Simulation summary

## CaO (001) (rock salt type) covered by Al₃Sc (111)
r2SCAN+rVV10 results
remark: this method failed a lab check: a work of adhesion's change between two substrates
work of separation: 0.86 J/m²
work of adhesion (at most twice the metal's surface energy): 0.86 J/m²
contact angle: 115 degrees